Simulation summary

Within DFT (r2SCAN), orthorhombic lanthanum yttrium oxide (LaYO3) in Pmn21 is found to have an E_f of -3.72 eV atom⁻¹.
cubic CsVCl6 in F-43m was studied in DFT (r2SCAN), where its E_f equals -1.51 eV atom⁻¹.